## MgHg4STe2Se2 [Pm]
r²SCAN results
E_f: -0.39 eV/atom

## ZrRu2Si2 [I4/mmm]
HSE06 results
remark: doubtful: it includes the strain energy of another functional's geometry
E_f: -0.97 eV/atom